Task: estimate the HSE06 result for Mo(Hf) in monoclinic hafnium oxide in P2_1/c (charge -3, spin 1/2, about C1 symmetry, nucleus: Mo with 5 O at 2.04 to 2.27 Å and 1 Hf at 2.74 Å, part of the defect and with the most spin) (remark: transition-metal guests' couplings missed their lab check; this charge is never the stable one; the orbital term is left out, and may be large).
Answer: isotropic ⁹⁵Mo hyperfine coupling a 113 MHz and axial ⁹⁵Mo hyperfine coupling b (A∥ = a + 2b) 23.2 MHz